First-principles data

We ran r²SCAN+rVV10 on Sc5Si3(10-10)/tetragonal BaTiO3(110) and found that its shortest interatomic distance across the interface is 1.99 angstrom and its interface dipole potential step ΔV is -0.568 eV.
When NiAs-type ZrTe is calculated with r2SCAN, the theoretical density is 7.53 g/cm3, the cohesion energy is 4.94 eV atom⁻¹ and the DOS at E_F is 0.38 per eV per atom.